Compound & Space group & System & Functional & Result \\
\hline
Sr$_{3}$CaH$_{8}$ & No. 139 & - & HSE12s & elastic Debye temperature 422.1 K \\
Ti$_{2}$CuAl & No. 47 & - & BEEF-vdW & volume 15.3 Å³/atom \\
Ta$_{4}$CP$_{2}$N & No. 164 & - & vdW-DF3-opt2 & volume 13.3 Å³/atom \\
In$_{2}$Al$_{2}$AsBi$_{3}$ & No. 160 & - & HSE06 hybrid DFT & calculated band gap 0.00 eV \\
wurtzite zinc selenide & - & ε = +3% along [1$\bar{1}$00], all other strain components zero & Stillinger-Weber (force field) & energy relative to the unstrained cell 6.707 meV/atom; uniaxial stress, positive in tension 3.226 GPa \\
wurtzite-kesterite silver zinc tin sulfide & - & +1.5% (001) biaxial strain & HSE06 hybrid DFT & volume 23.7 Å³/atom \\
Ba2Sr2P2O & I4/mmm & - & HSE06 hybrid DFT & lattice constant a 4.864 Å; lattice constant c 16.77 Å; density 4.418 g/cm³; mean distance to the nearest neighbour 2.808 Å; shortest distance from Sr to its first shell of neighbours 2.432 Å; longest distance from Sr to its first shell of neighbours 2.432 Å \\
MnCo$_{2}$CuN & No. 123 & - & PET-OMat-S (machine-learned potential) & elastic constant C44 68.49 GPa; Poisson's ratio (Hill average) 0.229; longitudinal speed of sound in a polycrystal 5.616 km/s; transverse speed of sound in a polycrystal 3.330 km/s; elastic Debye temperature 504.0 K \\